Computed values

## antipolar orthorhombic (Pbca) HfO2 co-doped with 3.12 cat.% Mg and 6.25 cat.% Nb, fully relaxed, single Hf29Nb2MgO64 SQS
r2SCAN results
remark: not checked against measurements
ΔE relative to the polar Pca2_1 phase: -14.5 meV per formula unit